- monoclinic ZrO2 (P21/c), Ca on Zr's site next to Nb on Zr's site, in its lowest form at each charge: HSE (remark: not checked against measurements) relaxation volume for q = -1, EF at the VBM 3.2 Å^3, relaxation volume in charge state -1 with the Fermi level at the conduction band minimum 3.8 Å^3, gradient of formation energy against tensile biaxial strain, (001) plane, charge -1, p-type limit (EF at VBM) -95 meV/%, formation energy strain slope, uniaxial tension ∥ [100], q = -1, EF − E_VBM = 0 -53 meV/%
- ZB gallium monoarsenide, Ga vacancy defect paired with Se on the As site, energetically preferred configuration in each charge state: HSE (remark: the spin is unsure) relaxation volume in charge state 0 -10.1 Å^3, dE_f/dε for biaxial strain in the (001) plane, tension positive, q = 0 52 meV/%, strain sensitivity of the defect formation energy under [110] uniaxial tensile stress, signed minimum over orientations (q = 0) 0 meV/%, strain derivative of the defect formation energy for uniaxial stress along [110] (tensile strain positive), charge state 0, maximum over defect orientations 52 meV/%
- cubic scandium sesquioxide (Ia-3), Sc vacancy defect paired with Zr on the Sc site, in the lowest-energy configuration along its migration path: HSE (remark: a rival form or path lies close; not checked against measurements) relaxation volume for q = -2, EF at the VBM 9.3 Å^3, relaxation volume in charge state -2 with the Fermi level at the conduction band minimum 6.7 Å^3
- wurtzite zinc monoxide, Ir on the Zn site, energetically preferred configuration in each charge state: r²SCAN (remark: not checked against measurements) relaxation volume for q = +3, EF at the VBM 17.8 Å^3, relaxation volume in charge state +3 with the Fermi level at the conduction band minimum 22.7 Å^3, gradient of formation energy against tensile biaxial strain, (001) plane, charge +3, p-type limit (EF at VBM) -245 meV/%, formation energy strain slope, uniaxial tension ∥ [100], q = +3, EF − E_VBM = 0 -65 meV/%
- molybdenum mononitride (MoN) (Pnma), interstitial B, most stable, B replaces an N atom and kicks it out, 1 N around B, host N displaced off lattice sites: r²SCAN (remark: rough, from a coarse k-mesh) relaxation volume 12.3 Å^3
- alpha-beryllium monoxide, Li on the Be site paired with Li on the Be site, energetically preferred configuration in each charge state: HSEsol (remark: not checked against measurements) relaxation volume for q = +1, EF at the VBM 11.5 Å^3, relaxation volume in charge state +1 with the Fermi level at the conduction band minimum 19.5 Å^3, gradient of formation energy against tensile biaxial strain, (001) plane, charge +1, p-type limit (EF at VBM) -154 meV/%, dE_f/dε for uniaxial stress ∥ [100] (ε > 0 in tension, q = +1, EF = E_VBM, min. over orientations) -123 meV/%, upper limit over orientations of the formation energy vs. tensile strain slope, uniaxial stress along [100], charge +1, Fermi energy at the valence band edge 45 meV/%
- zinc-blende ZnS, interstitial Si, in the lowest-energy configuration along its migration path: r²SCAN (remark: a rival form or path lies close; not checked against measurements) relaxation volume in charge state 0 28.5 Å^3
- wurtzite aluminium nitride, Sc on the Al site paired with Hf on the Al site, energetically preferred configuration in each charge state: r²SCAN (remark: not checked against measurements) relaxation volume in charge state 0 16.6 Å^3, dE_f/dε for biaxial strain in the (001) plane, tension positive, q = 0 -362 meV/%, strain sensitivity of the defect formation energy under [100] uniaxial tensile stress, signed minimum over orientations (q = 0) -141 meV/%, strain derivative of the defect formation energy for uniaxial stress along [100] (tensile strain positive), charge state 0, maximum over defect orientations -113 meV/%